[HSE06] Pb4CdTe5 in C2/m: ρ = 7.901 g/cm^3, avg. NN distance rNN = 3.159 Å, length of lattice vector a = 15.06 Å, cell parameter along the b axis = 4.543 Å, unit-cell parameter c = 11.12 Å, conventional unit cell angle β = 119.2 deg
[HSE06+D3] S5TeW2Zr in No. 8: ρ = 6.531 g/cm^3, avg. NN distance rNN = 2.447 Å, length of lattice vector a = 16.14 Å, cell parameter along the b axis = 3.319 Å, unit-cell parameter c = 7.705 Å, conventional unit cell angle β = 113.1 deg